DFT results

Crystal, System, Theory, Result
one N2 molecule on free-standing monolayer h-BN with a ten-atom hole (two fused rings) whose 8 rim atoms each carry one H, "at the saddle point for crossing the sheet, with one of the relaxed defect's two inequivalent sides defined as upper", HSE06-D3(BJ) on r2SCAN+rVV10 geometries, calculated Γ-point energy gap E_g in a supercell with 94 sheet atoms 4.99 eV
single H2 molecule on pristine unsupported hexagonal BL SiO2, in its well within the opening, HSE06-D3(BJ) on r2SCAN+rVV10 geometries, calculated Γ-point energy gap E_g in a supercell with 84 sheet atoms 7.44 eV